Computed values

compound; system; method; remark; transition level above valence band of GaN (+1/0) [eV]
V_O near the SiO2/GaN interface on the polar faces of GaN; a-SiO2/GaN(0001) Ga-face, interface 1, 4.4 Å into the a-SiO2, site bonded to 2 Si; HISS; "one site in one model; a metastable level in HSE06; a nearby site is lower; a lower state of another sort isn't counted; the same calculation in HSE06 missed its lab check"; 1.81
interstitial H atom near the interface of Al2O3 with GaN(0001); 3.7 Å inside the amorphous Al2O3 from interface 1, where it meets the Ga face (0001) of GaN, charge +1 geometry bonded to 1 O, charge -1 geometry bonded to 2 Al; HISS; "one site in one model; one charge is only metastable; its depth differs with its charge; the same calculation in HSE06 missed its lab check"; 5.12